formula & symmetry & theory & remark & ΔHf [eV per atom] \\
\hline
MgZn3O4 & No. 139 & LAK & doubtful: it includes the strain energy of another functional's geometry & -1.98 \\